DFT results

- YZrGa6 in P4/mmm: r2SCAN R(450 nm) 67 %, R(550 nm) 62 %, R(633 nm) 63 %, R(650 nm) 62 %
- TaTe2 in C2/m: r2SCAN+rVV10 mean atomic volume 27.6 Å^3/atom
- C18H18Cl2F4N2Pd in P-1, no. 2: r2SCAN+rVV10 shifted to the HSE06 gap E_onset (direct absorption, α = 1/μm) 4.19 eV, computed optical absorption onset relative to Eg 0.30 eV, E_onset (direct absorption, α = 10/μm) 4.66 eV, α_direct at λ = 589 nm 0.00 per μm, maximum theoretical PV efficiency for a 0.5-micrometer-thick absorber (direct absorption only) 0.0 %
- Mg2Pd4SnBi in R-3m: r2SCAN ε″ (interband, 3 eV) 14, ε″ (interband, 5 eV) 6.9
- BaTh2NpN5 (barium thorium neptunium nitride) in Immm, no. 71: HSE06 computed lowest direct bandgap 1.53 eV
- Ag2Ga3 in P-3m1: r2SCAN unscreened Drude ħω_p 7.99 eV, minimum unscreened plasma energy over polarizations 7.78 eV, lowest plasmon frequency 12.86 eV, Q_LSP (−ε′/ε″) at 633 nm 1.0, solar absorptivity of the opaque material 19 %, visible transmittance T_vis at a film thickness of 10 nm 19 %
- Rb2NaVI6 (rubidium sodium vanadium iodide) in C2/m, no. 12: HSE06 computed band gap 1.87 eV
- C5H11N13O7 in P-1: r2SCAN+rVV10 C 2p electron count per atom (filled states) 2.0, VBM-referenced center of mass of the occupied C 2p partial DOS -6.95 eV, H 1s electron count per atom (filled states) 0.4, VBM-referenced center of mass of the occupied H 1s partial DOS -8.35 eV, O 2p electron count per atom (filled states) 4.6, VBM-referenced center of mass of the occupied O 2p partial DOS -3.79 eV
- PdTlH2Cl8 in P-1, no. 2: r2SCAN+rVV10 shifted to the HSE06 gap RI (long-wavelength limit) 2.03, ε∞ 4.14, n(589 nm) 2.28, long-wavelength birefringence 0.203, Δn at 589 nm 0.536, E_onset (direct absorption, α = 1/μm) 2.14 eV
- Ca3Y3MgTe8 in R-3m: r2SCAN+rVV10 ΔEf -1.65 eV atom⁻¹
- Zr3Ni2B2N3 in I4/mmm, no. 139: r2SCAN density of electronic states at εF 0.28 per eV per atom
- C10H6N4O5Zn in P-1, no. 2: r2SCAN+rVV10 average Bader volume per Zn atom 11.2 Å³, average Bader volume per C atom 7.7 Å³, average Bader volume per O atom 15.9 Å³, average Bader volume per N atom 13.2 Å³, average Bader volume per H atom 3.0 Å³